Computed values

compound; symmetry; case; method; remark; defect formation enthalpy ΔH_f [eV]
Ru6MgAs4; P-6m2, no. 187; neutral magnesium antisite on the ruthenium site (Mg_Ru) (4-fold site), 33-atom supercell, referenced to the pure elements; PET-OMAD-S (machine-learned potential); -; -0.1
Pt5PdTe12; C2/m; neutral Te vacancy (site 3 of 4), 36-atom cell, from the pure elements; HSE06+D3(BJ); doubtful: it includes the strain energy of another functional's geometry; 2.5
Sn2Pd; Fm-3m, no. 225; neutral tin antisite on the palladium site (Sn_Pd), 24-atom supercell, Sn-rich conditions; r²SCAN; doubtful; 1.6
Sc3PdGa5; P31m; neutral Sc vacancy, 27-atom cell, from the pure elements; r²SCAN+D3(BJ)-ATM; -; 3.4
Co3IrSi2; Pmc2_1, no. 26; neutral cobalt antisite on the iridium site (Co_Ir), 24-atom supercell, referenced to the pure elements; PET-OMat-S (machine-learned potential); -; 0.1
ScFe4Al8; I4/mmm; neutral Sc-on-Fe antisite, 26-atom cell, from the pure elements; MACE-MPA-0 (machine-learned potential); -; 2.0
Sc4Ru3Co; I4/mmm; neutral H interstitial, 32-atom cell, from the pure elements; r²SCAN; -; -0.8
Al7Cu2La2Ca; C2/m, no. 12; neutral copper antisite on the lanthanum site (Cu_La), 36-atom supercell, referenced to the pure elements; PBEsol; -; 2.2
Ti2Te; I4/mmm, no. 139; neutral titanium vacancy (V_Ti), 27-atom supercell, Ti-rich conditions; LDA; doubtful: it includes the strain energy of another functional's geometry; 1.3
Ba2GeO2Te2; P21/m; neutral Ge vacancy, 28-atom cell, from the pure elements; HSE06; doubtful: it includes the strain energy of another functional's geometry; 4.7
HfAgZn; P-62m; neutral Ag-on-Hf antisite, 27-atom cell, from the pure elements; PET-MAD-S 1.6 (machine-learned potential); -; 0.7
Mo3Ta13; Amm2, no. 38; neutral molybdenum vacancy (V_Mo) (next to 1 Mo and 7 Ta), 32-atom supercell, Ta-rich conditions; r²SCAN+SOC; doubtful: it includes the strain energy of another functional's geometry; 3.1